Computed values

formula & space group & case & method & result \\
\hline
A15 Ta3Ge & Pm-3n & element: Ta & r2SCAN+rVV10 & field gradient Vzz at Ta 5.29 10²¹ V/m²; asymmetry η of the gradient at Ta 0.00; quadrupole coupling of ¹⁸¹Ta 405.86 MHz; frequency of ¹⁸¹Ta's highest NQR line 86.97 MHz \\
Ta$_{4}$CoSi & P4/mcc & - & r2SCAN+rVV10 & field gradient Vzz at Ta 11.59 10²¹ V/m²; asymmetry η of the gradient at Ta 0.21; frequency of ¹⁸¹Ta's highest NQR line 189.51 MHz; quadrupole coupling of ¹⁸¹Ta 888.36 MHz \\
TaPt3 & P21/m & - & r2SCAN+rVV10 & field gradient Vzz at Ta 7.33 10²¹ V/m²; asymmetry η of the gradient at Ta 0.26; frequency of ¹⁸¹Ta's highest NQR line 119.51 MHz; quadrupole coupling of ¹⁸¹Ta 561.55 MHz \\
TaNiTe$_{2}$ & Pmna & - & r2SCAN+rVV10 & field gradient Vzz at Ta 17.27 10²¹ V/m²; asymmetry η of the gradient at Ta 0.12; frequency of ¹⁸¹Ta's highest NQR line 283.2 MHz; quadrupole coupling of ¹⁸¹Ta 1323.4 MHz \\